Computed values

HSE06 run on (001) ScNi4As2 surface (P42/mnm), slab thickness = 9.3 Å finished: calculated E_gap = 0.0 eV
LDA run on MoRuNi, (010) thin film, approximately 8 Å thick, indexed in the ordered unit cell, with Cu on the outermost Ni sites finished: calculated E_gap = 0.0 eV
HSE06 run on (001) MoCo8 surface (I4/mmm), slab thickness = 3.5 Å finished: calculated E_gap = 0.0 eV
HSE06 run on (100) CrB-type LaGa surface (Cmcm), slab thickness = 6.7 Å finished: calculated E_gap = 0.0 eV
HSE12s run on (10-10) Y3PtPd2In3 surface (P-62m), slab thickness = 13.1 Å finished: calculated E_gap = 0.0 eV
HSE06 run on (110) V5Pd7 surface (C2/m), slab thickness = 10.3 Å finished: calculated E_gap = 0.0 eV
HSE06 run on Sn2BiSbS5 (Cm) finished: calculated E_gap = 0.3 eV
HSE06 run on Ta6Ru5Rh (C2/m) finished: calculated E_gap = 0.0 eV